With DD-PBE0 on HSE06 geometries, we obtain for a complex of a gallium substitutional on hafnium and a tungsten substitutional on hafnium in hafnium zirconate [Pc, No. 7] (polar orthorhombic phase, Hf and Zr in alternate (001) planes, charge -1, spin 1, about C1 symmetry, nucleus: O with 1 W at 2.05 Å, 1 Hf at 2.11 Å and 1 Zr at 2.15 Å, 2.05 Å from the atom with the most spin) an isotropic ¹⁷O hyperfine coupling a of 2.45 MHz, an axial ¹⁷O hyperfine coupling b (A∥ = a + 2b) of 2.29 MHz, a quadrupole coupling eQVzz/h of ¹⁷O of 2.63 MHz and a net spin on the atom (in its Voronoi cell) of 0.079 electrons.

With PBEsol on HSE06 geometries, we obtain for a complex of a tin substitutional on silicon and a tin substitutional on silicon in alpha-quartz silicon(IV) oxide [P3₂21, No. 154] (charge -1, spin 1/2, about C1 symmetry, nucleus: O with 1 Si at 1.59 Å and 1 Sn at 1.95 Å, 3.35 Å from the atom with the most spin) (remark: a lower, rearranged state exists) an isotropic ¹⁷O hyperfine coupling a of -22.3 MHz, an axial ¹⁷O hyperfine coupling b (A∥ = a + 2b) of -4.70 MHz, a quadrupole coupling eQVzz/h of ¹⁷O of -4.85 MHz and a net spin on the atom (in its Voronoi cell) of 0.030 electrons.

With DD-PBE0 on HSE06 geometries, we obtain for a complex of a sulfur substitutional on oxygen and a titanium substitutional on hafnium in monoclinic hafnium(IV) oxide (charge -1, spin 1/2, on the O site with 3 Hf at a mean 2.08 Å, about C1 symmetry, nucleus: O with 1 Ti at 2.12 Å and 3 Hf at 2.14 to 2.25 Å, 2.12 Å from the atom with the most spin) an isotropic ¹⁷O hyperfine coupling a of 1.52 MHz, an axial ¹⁷O hyperfine coupling b (A∥ = a + 2b) of -2.14 MHz, a quadrupole coupling eQVzz/h of ¹⁷O of -0.79 MHz and a net spin on the atom (in its Voronoi cell) of 0.018 electrons.

With hybrid DFT (HSE06), we obtain for a complex of a gallium substitutional on germanium and a silicon substitutional on germanium in rutile germanium(IV) oxide (charge +1, spin 1, about Cs symmetry, nucleus: O with 2 Ge at 1.86 to 1.87 Å and 1 Ga at 1.93 Å, 2.7 Å from the atom with the most spin, mean of 2 alike) an isotropic ¹⁷O hyperfine coupling a of -1.44 MHz, an axial ¹⁷O hyperfine coupling b (A∥ = a + 2b) of -2.28 MHz, a quadrupole coupling eQVzz/h of ¹⁷O of 7.24 MHz, a field-gradient asymmetry η of 0.12, a net spin on the atom (in its Voronoi cell) of 0.029 electrons and a net s spin on the atom (in its PAW sphere) of 0.001 electrons.

Calculations on a complex of a sodium substitutional on magnesium and a vacant magnesium site in rock-salt magnesium monoxide (charge 0, spin 3/2, about Cs symmetry, nucleus: O with 5 Mg at 2.13 to 2.22 Å, 2.9 Å from the atom with the most spin) with hybrid DFT (HSE06) yield an isotropic ¹⁷O hyperfine coupling a of -15.1 MHz, an axial ¹⁷O hyperfine coupling b (A∥ = a + 2b) of -37.9 MHz, a quadrupole coupling eQVzz/h of ¹⁷O of -14.3 MHz, a field-gradient asymmetry η of 0.01, a net spin on the atom (in its Voronoi cell) of 0.767 electrons and a net s spin on the atom (in its PAW sphere) of 0.011 electrons.

With hybrid DFT (HSE06), we obtain for an interstitial tantalum atom in alpha-aluminum(III) oxide (charge -1, spin 1, about C1 symmetry, nucleus: O with 4 Al at 1.78 to 1.90 Å, part of the defect, 2.94 Å from the atom with the most spin) (remark: this charge is never the stable one; the ground state is unsure) an isotropic ¹⁷O hyperfine coupling a of -11.2 MHz, an axial ¹⁷O hyperfine coupling b (A∥ = a + 2b) of -2.76 MHz, a quadrupole coupling eQVzz/h of ¹⁷O of -2.07 MHz, a field-gradient asymmetry η of 0.85, a net spin on the atom (in its Voronoi cell) of 0.048 electrons and a net s spin on the atom (in its PAW sphere) of 0.003 electrons.

With DD-PBE0 on HSE06 geometries, we obtain for a complex of a scandium substitutional on zirconium and an interstitial hydrogen atom in baddeleyite (zirconium(IV) oxide) (charge +1, spin 1/2, about C1 symmetry, nucleus: O with 2 Zr at 2.18 to 2.21 Å and 1 Sc at 2.27 Å, with the most spin) (remark: a lower, rearranged state exists) an isotropic ¹⁷O hyperfine coupling a of -40.4 MHz, an axial ¹⁷O hyperfine coupling b (A∥ = a + 2b) of -118 MHz, a quadrupole coupling eQVzz/h of ¹⁷O of -13.9 MHz and a net spin on the atom (in its Voronoi cell) of 0.794 electrons.

Calculations on Ge on Y's site next to N on O's site in cubic Y2O3 [Ia-3] (charge -1, spin 1/2, on the Y site with 6 O at a mean 2.28 Å, about C1 symmetry, nucleus: O with 1 Ge at 1.91 Å and 3 Y at 2.32 to 2.40 Å, 1.91 Å from the atom with the most spin) with r²SCAN on HSE06 geometries (remark: this charge is never the stable one; in a test radical the isotropic part was over 25% off the all-electron value) yield an isotropic ¹⁷O hyperfine coupling a of -60.7 MHz and an axial ¹⁷O hyperfine coupling b (A∥ = a + 2b) of -12.6 MHz.

With r²SCAN on HSE06 geometries, we obtain for Tc on Sn's site in rutile SnO2 [P42/mnm] (charge +1, spin 1, about C2h symmetry, nucleus: O with 1 Tc at 1.99 Å and 2 Sn at 2.09 to 2.10 Å, 1.99 Å from the atom with the most spin, mean of 2 alike) (remark: in a test radical the isotropic part was over 25% off the all-electron value) an isotropic ¹⁷O hyperfine coupling a of -5.75 MHz and an axial ¹⁷O hyperfine coupling b (A∥ = a + 2b) of -4.21 MHz.

With hybrid DFT (HSE06), we obtain for a ruthenium substitutional on titanium in rutile titanium(IV) oxide (charge +2, spin 1, about C2 symmetry, nucleus: O with 1 Ru at 1.93 Å and 2 Ti at 1.98 to 2.03 Å, 1.93 Å from the atom with the most spin, mean of 2 alike) an isotropic ¹⁷O hyperfine coupling a of -5.76 MHz, an axial ¹⁷O hyperfine coupling b (A∥ = a + 2b) of -7.28 MHz, a quadrupole coupling eQVzz/h of ¹⁷O of -3.98 MHz, a field-gradient asymmetry η of 0.58, a net spin on the atom (in its Voronoi cell) of 0.150 electrons and a net s spin on the atom (in its PAW sphere) of 0.002 electrons.

Calculations on a complex of a calcium substitutional on gallium and a vacant oxygen site in beta-gallium sesquioxide (charge 0, spin 1/2, on the O site with 3 Ga at a mean 1.91 Å and the Ga site with 6 O at a mean 2.00 Å, about C1 symmetry, nucleus: O with 3 Ga at 1.85 to 1.97 Å, 3.28 Å from the atom with the most spin) with r²SCAN on HSE06 geometries (remark: this charge is never the stable one; in a test radical the isotropic part was over 25% off the all-electron value) yield an isotropic ¹⁷O hyperfine coupling a of -15.8 MHz and an axial ¹⁷O hyperfine coupling b (A∥ = a + 2b) of -2.37 MHz.

Calculations on Ru on In's site in bixbyite In2O3 [Ia-3] (charge +1, spin 1, on the In site with 6 O at a mean 2.18 Å, about Ci symmetry, nucleus: O with 1 Ru at 2.05 Å and 3 In at 2.19 to 2.25 Å, 2.05 Å from the atom with the most spin, mean of 2 alike) with DD-PBE0 on HSE06 geometries yield an isotropic ¹⁷O hyperfine coupling a of -0.13 MHz, an axial ¹⁷O hyperfine coupling b (A∥ = a + 2b) of -2.72 MHz, a quadrupole coupling eQVzz/h of ¹⁷O of -3.35 MHz and a net spin on the atom (in its Voronoi cell) of 0.020 electrons.

With DD-PBE0 on HSE06 geometries, we obtain for a complex of a carbon substitutional on nitrogen and an oxygen substitutional on nitrogen in wurtzite aluminium nitride [P6₃mc, No. 186] (charge +1, spin 1/2, about C1 symmetry, nucleus: O with 4 Al at 1.93 to 1.96 Å, part of the defect, 3.13 Å from the atom with the most spin) an isotropic ¹⁷O hyperfine coupling a of 1.75 MHz, an axial ¹⁷O hyperfine coupling b (A∥ = a + 2b) of -0.10 MHz and a net spin on the atom (in its Voronoi cell) of -0.002 electrons.